DFT results

Q: What does r2SCAN give for an O atom (bonded to 1 In and 2 Ga; 2.87 Å from the defect) at an O vacancy holding one H (charge +1; as H on metal; the missing O was bonded to 1 In, 1 Ga and 1 Zn; nearest metals In at 1.7 Å, Ga at 2.1 Å, Zn at 2.2 Å, Zn at 2.8 Å and Ga at 3.0 Å) in amorphous InGaZnO4 quenched at 3 K/ps (remark: such values missed their lab check; a learned potential made the glass)?
A: The quadrupole coupling C_Q of ¹⁷O is 3.69 MHz and the field-gradient asymmetry η is 0.41.

Q: What does HSE06 on r²SCAN geometries give for an O atom (bonded to 3 In and 1 Ga; to 2 In and 1 Ga without the defect; 3.31 Å from the defect) at an O vacancy holding two H (charge +2; as one H on metal and a hydroxyl; the missing O was bonded to 3 In and 1 Ga; nearest metals Ga at 1.7 Å, In at 2.3 Å, In at 2.6 Å, In at 2.9 Å and In at 3.3 Å) in amorphous In-Ga-Zn-O (In:Ga:Zn = 3:1:1) (remark: such values missed their lab check; a learned potential made the glass)?
A: The quadrupole coupling C_Q of ¹⁷O is 3.31 MHz.

Q: What does LAK on r²SCAN geometries give for an O atom (bonded to 1 In and 2 Ga; 3.58 Å from the defect) at an O vacancy holding two H (charge 0; as two H on metals; the missing O was bonded to 3 In; nearest metals In at 2.0 Å, In at 2.2 Å, In at 2.3 Å, Ga at 3.0 Å and Zn at 3.1 Å) in amorphous In-Ga-Zn-O (In:Ga:Zn = 4:2:3) (remark: such values missed their lab check; a learned potential made the glass)?
A: The quadrupole coupling C_Q of ¹⁷O is 5.05 MHz.

Task: estimate the HSE06 on r²SCAN geometries result for an O atom (bonded to 1 In and 3 Ga; 3.71 Å from the defect) at interstitial H (charge +1; as a hydroxyl; nearest metals Ga at 2.3 Å, In at 2.4 Å, Ga at 2.5 Å, Ga at 2.8 Å and In at 3.0 Å) in amorphous In-Ga-Zn oxide (In:Ga:Zn = 2:1:1) (remark: such values missed their lab check; a learned potential made the glass).
Answer: quadrupole coupling C_Q of ¹⁷O 2.41 MHz

Task: estimate the LAK on r²SCAN geometries result for an O atom (bonded to 2 In and 1 Ga; 2.91 Å from the defect) at an O vacancy holding one H (charge -1; as H on metal; the missing O was bonded to 4 In; nearest metals In at 1.9 Å, In at 2.0 Å, In at 2.3 Å, In at 2.3 Å and Ga at 3.5 Å) in amorphous In-Ga-Zn-O (In:Ga:Zn = 3:1:2) (remark: such values missed their lab check; a learned potential made the glass; metals trap two of the electrons, and in HSE06 such forms are almost never as stable as charge +1).
Answer: quadrupole coupling C_Q of ¹⁷O 4.94 MHz

Task: estimate the LAK on r²SCAN geometries result for an O atom (bonded to 1 In, 1 Ga and 2 Zn at 1.84 to 2.28 Å) in amorphous In-Ga-Zn oxide (In:Ga:Zn = 1:1:4) (defect-free, quenched sample 2) (remark: such values missed their lab check; a learned potential made the glass).
Answer: quadrupole coupling C_Q of ¹⁷O 2.75 MHz

Q: What does LAK on r²SCAN geometries give for an O atom (bonded to 1 In and 3 Zn at 1.92 to 2.58 Å) in In-Zn-O in the amorphous phase (In:Zn at. ratio 1:3) (defect-free, quenched sample 1) (remark: such values missed their lab check; a learned potential made the glass)?
A: The quadrupole coupling C_Q of ¹⁷O is 3.67 MHz.

Task: estimate the HSE06 on r²SCAN geometries result for an O atom (bonded to 1 In and 3 Zn at 1.97 to 2.14 Å) in amorphous In-Ga-Zn-O (In:Ga:Zn = 1:1:2) (defect-free, quenched sample 6) (remark: such values missed their lab check; a learned potential made the glass; the sign means little, as η is near 1).
Answer: quadrupole coupling C_Q of ¹⁷O 1.53 MHz

Q: What does r2SCAN give for an O atom (bonded to 2 Ga and 2 Zn; to 1 Ga and 2 Zn without the defect; 2.74 Å from the defect) at interstitial H (charge -1; as H on metal; nearest metals Zn at 1.6 Å, Zn at 1.7 Å, Zn at 2.7 Å, Zn at 3.0 Å and Zn at 3.0 Å) in amorphous In-Ga-Zn-O (In:Ga:Zn = 1:3:6) (remark: such values missed their lab check; a learned potential made the glass; usually not the lowest form at this charge)?
A: The quadrupole coupling C_Q of ¹⁷O is -2.91 MHz and the field-gradient asymmetry η is 0.62.

Task: estimate the r2SCAN result for an O atom (bonded to 1 In and 2 Ga; 1.80 Å from the defect) at interstitial H (charge +1; as a hydroxyl; nearest metals Ga at 2.3 Å, In at 2.5 Å, In at 2.5 Å, Ga at 2.7 Å and Ga at 2.9 Å) in In-Ga-O in the amorphous phase (In:Ga at. ratio 1:2) (remark: such values missed their lab check; a learned potential made the glass).
Answer: quadrupole coupling C_Q of ¹⁷O -4.60 MHz and field-gradient asymmetry η 0.57

Q: What does HSE06 on r²SCAN geometries give for an O atom (bonded to 1 In, 1 Ga and 2 Zn; 2.48 Å from the defect) at an O vacancy holding one H (charge +1; as H on metal; the missing O was bonded to 2 In and 2 Zn; nearest metals Zn at 1.8 Å, Zn at 1.9 Å, In at 2.2 Å, In at 2.6 Å and Ga at 3.4 Å) in amorphous In-Ga-Zn-O (In:Ga:Zn = 2:1:2) (remark: such values missed their lab check; a learned potential made the glass; the sign means little, as η is near 1)?
A: The quadrupole coupling C_Q of ¹⁷O is -2.24 MHz.

Task: estimate the LAK on r²SCAN geometries result for an O atom (bonded to 2 In, 1 Ga and 1 Zn; 3.71 Å from the defect) at interstitial H (charge -1; as a hydroxyl; nearest metals Zn at 2.5 Å, Ga at 2.5 Å, In at 2.7 Å, In at 2.8 Å and Ga at 3.0 Å) in amorphous In-Ga-Zn oxide (In:Ga:Zn = 3:2:1) (remark: such values missed their lab check; a learned potential made the glass; metals trap two of the electrons, and in HSE06 such forms are almost never as stable as charge +1).
Answer: quadrupole coupling C_Q of ¹⁷O -2.61 MHz

Q: What does HSE06 on r²SCAN geometries give for an O atom (bonded to 2 In and 1 Ga; 3.59 Å from the defect) at an O vacancy (charge +2; the missing O was bonded to 2 In and 1 Ga; nearest metals In at 2.1 Å, In at 2.7 Å, Ga at 3.0 Å, Ga at 3.1 Å and Ga at 3.2 Å) in amorphous In-Ga oxide (In:Ga = 1:1) (remark: such values missed their lab check; a learned potential made the glass; includes a lasting rearrangement of the glass)?
A: The quadrupole coupling C_Q of ¹⁷O is 5.98 MHz.

Q: What does HSE06 on r²SCAN geometries give for an O atom (bonded to 3 Ga; 2.91 Å from the defect) at an O vacancy (charge +2; the missing O was bonded to 1 In and 2 Ga; nearest metals Ga at 2.0 Å, In at 2.4 Å, Ga at 2.5 Å, Ga at 3.4 Å and Ga at 3.7 Å) in In-Ga-O in the amorphous phase (In:Ga at. ratio 1:5) (remark: such values missed their lab check; a learned potential made the glass; the structure isn't a minimum in HSE06; includes a lasting rearrangement of the glass)?
A: The quadrupole coupling C_Q of ¹⁷O is 6.20 MHz.

Task: estimate the LAK on r²SCAN geometries result for an O atom (bonded to 3 In and 1 Ga; 2.75 Å from the defect) at an O vacancy holding one H (charge -1; as H on metal; the missing O was bonded to 3 In and 1 Ga; nearest metals Ga at 1.3 Å, In at 1.7 Å, In at 2.6 Å, In at 2.6 Å and In at 3.7 Å) in In-Ga-O in the amorphous phase (In:Ga at. ratio 3:1) (remark: such values missed their lab check; a learned potential made the glass; metals trap two of the electrons, and in HSE06 such forms are almost never as stable as charge +1).
Answer: quadrupole coupling C_Q of ¹⁷O 3.18 MHz

Q: What does r2SCAN give for an O atom (bonded to 2 Ga and 2 Zn; 2.89 Å from the defect) at an O vacancy holding one H (charge -1; as H on metal; the missing O was bonded to 2 Ga and 2 Zn; nearest metals Zn at 1.9 Å, Ga at 2.1 Å, Ga at 2.1 Å, Zn at 2.2 Å and Zn at 3.2 Å) in Ga-Zn-O in the amorphous phase (Ga:Zn at. ratio 1:1) (remark: such values missed their lab check; a learned potential made the glass; metals trap two of the electrons, and in HSE06 such forms are almost never as stable as charge +1; the sign means little, as η is near 1)?
A: The quadrupole coupling C_Q of ¹⁷O is -3.25 MHz and the field-gradient asymmetry η is 0.98.